Computed values

At the PET-OMAD-S (machine-learned potential) level, CaLaN$_{4}$ (C2, #5) shows a mean atomic volume of 13.9 A^3/atom. According to PET-OMat-S (machine-learned potential), CsRbCaCl$_{4}$ (I4mm, #107) has a wavenumber of the lowest-lying optical phonon at the Brillouin zone centre (negative if imaginary) of 10.43 cm⁻¹.